DFT results

compound; space group; case; method; remark; photon energy at which absorption reaches 1 per μm [eV]
rhombohedral IrAlSi6; R-3, #148; gap: HSE06, wavelength: 633, thickness: 500; r²SCAN with independent particles and HSE06's gap, where absorption reaches 1 per μm; by direct transitions alone, 0.64 eV above the indirect gap; 1.54
orthorhombic Rb2Te2; Pbam, #55; -; r²SCAN+rVV10 with independent particles and HSE06's gap, where absorption reaches 1 per μm; by direct transitions alone, 0.59 eV above the indirect gap; 2.23